{"formula": "amorphous InGaZnO4 of low density (5.24 g/cm³)", "case": "O vacancy (charge +1; the missing O was bonded to 3 In and 1 Zn; nearest metals In at 1.6 Å, In at 2.0 Å, In at 2.8 Å, Zn at 2.8 Å and Zn at 3.3 Å)", "xc": "r2SCAN meta-GGA", "remark": "not checked against measurements; a learned potential made the glass; this form is never the stable one in HSE06", "second-moment width √M_2 of the full In, Ga and H ESR hyperfine envelope [mT]": 234.4, "RMS field spread σ_B of the whole In, Ga and H EPR hyperfine pattern about its center of gravity (largest single-nucleus contribution excluded) [mT]": 139.9, "spin delocalization (participation ratio, fraction of the ~170-atom cell)": 0.054}